Computed values

formula & symmetry & system & method & result \\
\hline
monoclinic VZr$_{2}$S$_{4}$Te$_{2}$ & Cm & nanosheet, 1L & r²SCAN & density of states within about 0.2 eV of the Fermi energy 0.311 states/eV per atom; spin polarization around the Fermi energy 65.03 %; maximum spin magnetic moment on a single atom 1.510 μB \\
(100)-oriented orthorhombic ZnCo$_{2}$Sc$_{2}$ surface & Immm & 5.9-Å-thick slab & MGGAC & density of states within about 0.2 eV of the Fermi energy 0.826 states/eV per atom \\
AlK$_{2}$F$_{6}$ & - & slab model of the (10$\bar{1}$0) surface, roughly 10 angstroms thick, using the ordered phase's crystallographic axes, outermost potassium atoms replaced by rubidium & HSE12 & density of states within about 0.2 eV of the Fermi energy 0.503 states/eV per atom \\
(110)-oriented orthorhombic Pd$_{5}$RuGeSi$_{2}$ surface & Amm2 & 6.9-Å-thick slab & r²SCAN+SOC & density of states within about 0.2 eV of the Fermi energy 0.461 states/eV per atom \\
(10$\bar{1}$0)-oriented rhombohedral Cu$_{2}$NiSr surface & R$\bar{3}$m & 7.1-Å-thick slab & HSE06 & density of states within about 0.2 eV of the Fermi energy 0.401 states/eV per atom \\
Pt4In & I4/m & (100) surface, 9.4 Å film & r²SCAN & density of states within about 0.2 eV of the Fermi energy 0.779 states/eV per atom \\
(100)-oriented orthorhombic Pd$_{2}$SrSb surface & Pnma & 7.8-Å-thick slab & r²SCAN & density of states within about 0.2 eV of the Fermi energy 0.658 states/eV per atom \\
(100)-oriented tetragonal TaSi$_{2}$C$_{3}$ surface & I$\bar{4}$m2 & 9.5-Å-thick slab & r²SCAN & density of states within about 0.2 eV of the Fermi energy 0.334 states/eV per atom \\